Ga₃Al₃N₅P in P3m1, trigonal, neutral N self-interstitial, simulation box of 36 atoms
functional: r2SCAN meta-GGA
mean density of states in a window of roughly ±0.4 eV centred on EF: 0.076 states/eV per atom

MnFeCo in Fmm2, (100) surface, 6.8 Å film
functional: DFT (PBEsol)
remark: doubtful
net magnetic moment μ: 2.13 Bohr magnetons per atom

GaAlO3 in R3c, (11-20) surface, 7.4 Å film
functional: DFT (PBE)
surface energy per unit area: 1.51 J/m2

TiMoWReS₈ in Pmm2, orthorhombic
functional: PET-OMAD-S (machine-learned potential)
remark: doubtful: it includes the strain energy of another functional's geometry
energy of mixing ΔE_mix (reference states: TiMo₂ReS₈ and TiW₂ReS₈, both in space group Pmm2): 0.940 meV per atom